Calculations on polar orthorhombic (Pca21) ZrO2 with Be on 3.12% of the cation sites and compensating vacancies on 1.56% of the O sites (clamped to the polar phase's (111) plane at 0% biaxial strain, in its own lowest orientation, one quasi-random Zr31BeO63 cell) with r2SCAN+rVV10 yield an effective CN of Be of 3.0, a mean bond length at Be sites of 1.564 Å, an effective CN of Zr of 6.6, a mean bond length at Zr sites of 2.140 Å, an effective CN of O of 3.3 and a mean bond length at O sites of 2.114 Å.